Eu4As2O (space group I4/mmm) by r2SCAN+rVV10 → reflectance at 450 nm 31 %, reflectance at 550 nm 26 %, reflectance at 633 nm 24 %, reflectance at 650 nm 24 %
tetragonal Ca₂Rh₄InSn₃ (space group P4̄m2, No. 115) by r2SCAN → B_0 104 GPa
Mg5Ag4Al4 (space group I4/m) by r2SCAN → average net Bader charge per Mg atom 1.50 e, average net Bader charge per Ag atom -2.35 e, average net Bader charge per Al atom 0.48 e
monoclinic Bi₂MgCoO₆ (space group P2₁/c, No. 14) by r2SCAN+U → ρλ figure of merit along the worst transport axis 62.4 ×10⁻¹⁶ Ω m², degree of transport spin polarisation -39 %
tetragonal Mg₁₄MnVO₁₆ (space group P4/mmm, No. 123) by r2SCAN+U → average net Bader charge per Mg atom 1.74 e, average net Bader charge per Mn atom 1.46 e, average net Bader charge per V atom 1.45 e, average net Bader charge per O atom -1.71 e
SrGa2Se4 (space group Cccm) by HSE06 → calculated E_g^dir 2.88 eV, calculated fundamental gap including spin–orbit effects 2.74 eV
tetragonal ordered Sr₀.₅Ca₀.₅Te (space group P4/mmm, No. 123) by r2SCAN+rVV10 → effective mass of electrons 0.36 m_0
SrLa3Co2Ti2O12 (space group C222) by HSE06 → magnitude of the largest Co magnetic moment within atomic spheres 2.88 μB, magnitude of the largest O magnetic moment within atomic spheres 0.10 μB
Ca2LaGaO (space group P4/mmm) by r2SCAN → ratio of absorption cross-section to particle volume for a small sphere suspended in water at wavelengths of 400 to 700 nm 20 μm²/μm³, ratio of absorption cross-section to particle volume for a small sphere suspended in water at wavelengths of 700 to 1350 nm 5.6 μm²/μm³
trigonal NaHgNpCl₆ (space group P312, No. 149) by r2SCAN+rVV10 → abs(m_spin) on Hg (SOC) 0.29 μB, abs(m_spin) on Np (SOC) 2.93 μB, net spin moment with SOC 3.86 μB per formula unit
hexagonal Zr₃Co₂NiAl₃ (space group P6̄2m, No. 189) by r2SCAN → imaginary part of the interband dielectric function at 3 eV 18, imaginary part of the interband dielectric function at 5 eV 7.3
monoclinic La₄ScS₇ (space group Cm, No. 8) by r2SCAN+rVV10 → D(E_F) 0.14 per eV per atom
triclinic C₁₈H₁₇FN₂O (space group P1̄, No. 2) by r2SCAN+rVV10 → carbon 2p occupation number per atom 2.8, barycentre of the filled part of the C 2p band referenced to the valence band edge E_v -5.57 eV, hydrogen 1s occupation number per atom 0.7, barycentre of the filled part of the H 1s band referenced to the valence band edge E_v -6.06 eV, oxygen 2p occupation number per atom 4.2, barycentre of the filled part of the O 2p band referenced to the valence band edge E_v -5.16 eV
monoclinic Co₂NiPt₈ (space group C2/m, No. 12) by r2SCAN → magnetisation μ_0M 0.55 T, spin polarization at the Fermi level -31 %
tetragonal CrFeZn₂ (space group P4mm, No. 99) by r2SCAN → average net Bader charge per Cr atom 0.33 e, average net Bader charge per Fe atom -0.06 e, average net Bader charge per Zn atom -0.14 e
CsRbAgBr4 (space group Cmcm) by HSE06 → calculated energy band gap 0.00 eV
trigonal CsLiNpCl₆ (space group P3̄1c, No. 163) by r2SCAN+rVV10 → V/N 33.3 Å^3/atom
trigonal Mn₂PdTe₆ (space group P3̄1m, No. 162) by r2SCAN+rVV10 → μ_Mn 3.66 μB, μ_Pd 0.03 μB, μ_Te -0.13 μB
triclinic C₁₇H₁₄BrNO₄ (space group P1̄, No. 2) by HSE06 → calculated energy band gap 3.91 eV
monoclinic SrMgIn₁₁ (space group C2/m, No. 12) by r2SCAN → Sr-site V_zz 2.09 ×10²¹ V/m², EFG asymmetry (Sr) 0.36, absolute value of the nuclear quadrupole coupling constant of strontium 15.4 MHz, highest NQR transition frequency for Sr 2.55 MHz, Mg-site V_zz 0.69 ×10²¹ V/m², EFG asymmetry (Mg) 0.39
monoclinic Tl₃Mn₂I₈ (space group C2/m, No. 12) by r2SCAN+U+rVV10 → net spin moment 0.71 μB/atom
SrNi2V2O8·2H2O (space group C2/m) by r2SCAN+U → electron density-of-states effective mass 19 m_0, effective density of states for electrons at T = 300 K 2e+21 cm⁻³, energy of the next same-spin conduction band above the lowest conduction band 0.00 eV, m_h* 3.2 m_0, m*_DOS,h 3.1 m_0, VB effective density of states at 300 K 1.4e+20 cm⁻³
orthorhombic RhPd₃Zn₄ (space group Pmmm, No. 47) by r2SCAN → real part ε_1 of the complex permittivity for 633 nm light -5.7, imaginary dielectric function ε_2(633 nm) 15
monoclinic CsUOSe₂ (space group P2₁/m, No. 11) by r2SCAN+rVV10 → formation energy relative to the convex hull 64 meV per atom, cohesive energy of the solid 5.04 eV atom⁻¹, mass density 5.80 g cm⁻³, ΔE_f with SOC -2.052 eV atom⁻¹